DFT results

Calculations on a neutral Zr antisite on the Li site (site 2 of 2) in ZrLi2Rb2Te4 in C2, #5 (36-atom supercell, referenced to the pure elements) with DFT-PBEsol yield an energy of formation of 1.45 eV.

Calculations on a neutral N interstitial in Nb3Mo3CoAl in R3 (32-atom cell, from the pure elements) with DFT-HSE06 (remark: doubtful: it includes the strain energy of another functional's geometry) yield an energy of formation of -0.29 eV.

With DFT-r2SCAN, we obtain for a neutral Ga antisite on the Mg site in GaCu2Y3Mg3 in P31m, #157 (27-atom supercell, referenced to the pure elements) an energy of formation of -0.80 eV.

Calculations on a neutral Zr vacancy in ordered Hf0.5Zr0.5SeTe in P-3m1, #164 (48-atom supercell, referenced to the pure elements) with rVV10 (remark: doubtful: the cell, or its vacuum, may be too small for this result) yield an energy of formation of 4.59 eV.

Calculations on a neutral Se vacancy in ordered PbSe0.5Te0.5 in Pmm2, #25 (32-atom supercell, referenced to the pure elements) with DFT (LDA) yield an energy of formation of 2.24 eV.

With PET-MAD-S 1.6 (machine-learned potential), we obtain for a neutral Mg vacancy in MgLa2Si2 in P4/mbm (30-atom cell, from the pure elements) an energy of formation of 1.35 eV.

Calculations on a neutral H interstitial in MoTi2ZrN2 in P2/m, #10 (24-atom supercell, referenced to the pure elements) with DFT-PBEsol yield an energy of formation of -0.57 eV.

With DFT-HSE06, we obtain for a neutral native Ga interstitial in AlGa2PAs2 in C2, #5 (48-atom supercell, referenced to the pure elements) (remark: doubtful: it includes the strain energy of another functional's geometry) an energy of formation of 3.79 eV.

Calculations on a neutral Si-on-Ge antisite in Zn2GeSiN4 in I-42m (40-atom cell, from the pure elements) with WC (remark: doubtful: it includes the strain energy of another functional's geometry) yield an energy of formation of -2.09 eV.

Calculations on a neutral Zn vacancy (site 2 of 3) in Ba2AgZn4Ge3 in P-4m2 (40-atom cell, from the pure elements) with r²SCAN+SOC (remark: doubtful: it includes the strain energy of another functional's geometry) yield an energy of formation of 0.84 eV.

With DFT-r2SCAN, we obtain for a neutral Zr vacancy (site 1 of 2) in InZr3 in I4/mmm, #139 (36-atom host supercell, Zr-rich regime) an energy of formation of 2.32 eV.

Calculations on a neutral S vacancy (site 1 of 4) in PtSn3S6Te2 in Cm, #8 (24-atom supercell, referenced to the pure elements) with BEEF-vdW yield an energy of formation of 1.47 eV.

With DFT-HSE06, we obtain for a neutral Ga antisite on the Al site (next to 4 P) in Al3Ga3P5As in P2, #3 (24-atom supercell, referenced to the pure elements) (remark: doubtful: it includes the strain energy of another functional's geometry) an energy of formation of 0.44 eV.

Calculations on a neutral Ti vacancy in TiSrBaSe4 in P2_1/m, #11 (28-atom supercell, referenced to the pure elements) with DFT-HSE06 (remark: doubtful: it includes the strain energy of another functional's geometry) yield an energy of formation of 5.85 eV.

Calculations on a neutral Hf vacancy in ordered Hf0.5Ti0.5C in P4/nmm, #129 (32-atom supercell, referenced to the pure elements) with WC (remark: doubtful: it includes the strain energy of another functional's geometry) yield an energy of formation of 9.45 eV.

Calculations on a neutral Sn vacancy in Sn2GaY6 in P-62m, #189 (27-atom supercell, referenced to the pure elements) with DFT-HSE06 (remark: doubtful: it includes the strain energy of another functional's geometry) yield an energy of formation of 3.23 eV.

With optB88-vdW, we obtain for a neutral Tl vacancy in CuTlF3 in I4/mcm, #140 (30-atom supercell, referenced to the pure elements) (remark: doubtful: it includes the strain energy of another functional's geometry) an energy of formation of 2.95 eV.

With DFT-HSE06, we obtain for a neutral Rh vacancy (site 3 of 3) in Rh5IrMo2 in Amm2, #38 (32-atom supercell, referenced to the pure elements) (remark: doubtful: it includes the strain energy of another functional's geometry) an energy of formation of 2.66 eV.

Calculations on a neutral Se vacancy (site 2 of 4) in BaGe3Se4 in Pm (32-atom cell, from the pure elements) with DFT-PBEsol yield an energy of formation of 2.21 eV.

Calculations on a neutral Nb antisite on the Ir site in ordered Ta0.5Nb2.5Ir in P-4m2, #115 (32-atom supercell, referenced to the pure elements) with optB88-vdW (remark: doubtful: it includes the strain energy of another functional's geometry) yield an energy of formation of 1.96 eV.

Calculations on a neutral Zr vacancy (site 1 of 2) in Zr2O in P312, #149 (36-atom host supercell, Zr-rich regime) with DFT-r2SCAN yield an energy of formation of 2.48 eV.

With DFT-HSE06, we obtain for a neutral Au antisite on the Ni site in AuNi4S8 in F-43m, #216 (26-atom supercell, referenced to the pure elements) (remark: doubtful: it includes the strain energy of another functional's geometry) an energy of formation of 2.34 eV.

With DFT-PBEsol, we obtain for a neutral native O interstitial in calcium metatantalate (CaTa2O6) in C2/m, #12 (36-atom supercell, referenced to the pure elements) an energy of formation of 0.71 eV.

Calculations on a neutral Nb vacancy in ordered Ta0.5Nb0.5CuAl in Amm2, #38 (36-atom supercell, referenced to the pure elements) with DFT-PBEsol yield an energy of formation of 3.19 eV.